Calculated properties

Ge3SSe3Sn (space group Pm) was studied in LDA (remark: doubtful: it includes the strain energy of another functional's geometry), where its formation enthalpy equals -0.28 eV per atom.
manganese phosphorus trisulfide (MnPS3) (space group C2/m) (+1.5% [010] uniaxial strain) was studied in LDA (remark: doubtful), where its directional harmonic mean hole mass ⟨1/m_h*⟩⁻¹ equals 1.054 mₑ.
Within GGA-PBEsol, AlGa3P3Sb (space group P3m1) is found to have a min. optical phonon freq. at Γ (imag. as negative) of 42.87 1/cm.
Within CHGNet 0.3.0 (machine-learned potential), Ge3N8Si3 (space group Pm) ((001) in-plane biaxial strain of -0.5%) is found to have an average volume per atom of 11.7 Å³/atom.
Within revPBE, K2MoCl6 (space group Fm-3m) is found to have a density of states within about 0.2 eV of the Fermi energy of 0.564 states/eV per atom, a spin polarization ratio near the Fermi energy of 100 % and a maximum site-projected spin moment of 1.655 Bohr magnetons.
Ag4CaGe4La (space group C2/m) was studied in r²SCAN, where its calculated VBM–CBM gap equals 0.00 eV.
Within GGA-PBE, NaCl-type scandium antimonide is found to have a density of states at the Fermi level of 0.174 states/eV per atom, an average electron speed at the Fermi level of 6.552 10⁵ m/s, an isotropic shear modulus μ (Hill approximation) of 34.97 GPa, a polycrystalline Young's modulus (Hill) of 89.23 GPa, an elastic tensor component C11 of 151.6 GPa and an elastic tensor component C12 of 23.63 GPa.
AlGaP2 (space group P3m1) was studied in PET-OMat-S (machine-learned potential), where its formation enthalpy equals -0.52 eV per atom.